Computed values

A substitutional Be impurity at the C site in 3C-SiC [No. 216] (neutral charge state, spin magnetic moment 2 μ_B) was studied in HSE06 (partly with r²SCAN force constants) + T-matrix (remark: not checked against measurements; leaves out scattering by the defect's spin or reorientation; from a small supercell, whose images affect the defect strongly), where its lowest-lying phonon scattering resonance frequency, phase-shift derived, sharp or broad equals 4.8 THz. A substitutional Mo impurity at the Al site in α-Al2O3 (net charge +3 e) was studied in r²SCAN + T-matrix (remark: not checked against measurements; the defect's scattering is probably a little low; a charged defect's resonance can depend on the cell's size), where its lowest-lying phonon scattering resonance frequency, phase-shift derived, sharp or broad equals 4.2 THz. A substitutional K impurity at the In site in ZnInGaO4 [No. 160] (ordered host, defect in charge state -2) was studied in HSE06 (partly with r²SCAN force constants) + T-matrix (remark: not checked against measurements; the defect's scattering is probably a little low; a charged defect's resonance can depend on the cell's size; the real, disordered material conducts heat much less well), where its lowest-lying phonon scattering resonance frequency, phase-shift derived, sharp or broad equals 2.5 THz. Within PBEsol (partly with r²SCAN force constants) + T-matrix, a substitutional Ta impurity at the Al site in zinc-blende AlP (net charge +2 e) (remark: not checked against measurements; the defect's scattering is probably a little low; a charged defect's resonance can depend on the cell's size; from a small supercell, whose images affect the defect strongly) is found to have a lowest-lying phonon scattering resonance frequency, phase-shift derived, sharp or broad of 2.1 THz. Within r²SCAN + T-matrix, a substitutional Au impurity at the In site in zinc-blende InP (neutral charge state, spin magnetic moment 2 μ_B) (remark: not checked against measurements; leaves out scattering by the defect's spin or reorientation; sensitive to a small gap between the defect's levels) is found to have a lowest-lying phonon scattering resonance frequency, phase-shift derived, sharp or broad of 0.91 THz. Within PBEsol (partly with r²SCAN force constants) + T-matrix, the P interstitial in B1 MgO (net charge +3 e) (remark: not checked against measurements; the defect's scattering is probably a little low; a charged defect's resonance can depend on the cell's size) is found to have a lowest-lying phonon scattering resonance frequency, phase-shift derived, sharp or broad of 4.6 THz. A substitutional As impurity at the Al site in w-AlN (q = -2, As displaced from the lattice site after relaxation) was studied in HSE06 (partly with r²SCAN force constants) + T-matrix (remark: not checked against measurements; the defect's scattering is probably a little low; a charged defect's resonance can depend on the cell's size; from a small supercell, whose images affect the defect strongly), where its lowest-lying phonon scattering resonance frequency, phase-shift derived, sharp or broad equals 2.8 THz. I on C's site in C [Fd-3m] (charge +1) was studied in r²SCAN + T-matrix (remark: not checked against measurements), where its lowest-lying phonon scattering resonance frequency, phase-shift derived, sharp or broad equals 5.9 THz. Within HSE06 (partly with r²SCAN force constants) + T-matrix, Hf on B's site in zinc-blende BP [F-43m] (charge +1, Hf relaxed off the site) (remark: not checked against measurements; from a small supercell, whose images affect the defect strongly) is found to have a lowest-lying phonon scattering resonance frequency, phase-shift derived, sharp or broad of 2.9 THz. Substitutional Au in diamond cubic Si (net charge -1 e) was studied in r²SCAN + T-matrix (remark: not checked against measurements; rough, as its electronic state depends on the k-points; sensitive to a small gap between the defect's levels), where its lowest-lying phonon scattering resonance frequency, phase-shift derived, sharp or broad equals 1.8 THz. Within PBEsol (partly with r²SCAN force constants) + T-matrix, a substitutional Ir impurity at the Ge site in zinc-blende GeSi (ordered structure, neutral charge state with 1 unpaired electron) (remark: not checked against measurements; leaves out scattering by the defect's spin or reorientation; from a small supercell, whose images affect the defect strongly; the real, disordered material conducts heat much less well) is found to have a lowest-lying phonon scattering resonance frequency, phase-shift derived, sharp or broad of 1.7 THz. The Ti interstitial in cubic BN (charge-neutral) was studied in r²SCAN + T-matrix (remark: not checked against measurements), where its lowest-lying phonon scattering resonance frequency, phase-shift derived, sharp or broad equals 8.5 THz.